IrCp(CO)2/H2 thermal ALD process for Ir on Ir(211), doses: 10 Pa for 2 s then 100 Pa for 10 s, with 5 s purges by a mean-field microkinetic model on RPBE//rev-vdW-DF2 (worse than guessing on published processes) (remark: this model missed its lab check; every site acts as a step edge in the model; the precursor already loosens a ligand as it lands; the model has no sink for the precursor's carbon, so any that stays limits growth; self-limited growth) => net growth per cycle (GPC) of Ir at 100 °C 0.33 atoms/nm², net growth per cycle (GPC) of Ir at 200 °C 0.83 atoms/nm², net growth per cycle (GPC) of Ir at 300 °C 12 atoms/nm², net growth per cycle (GPC) of Ir at 400 °C 10 atoms/nm²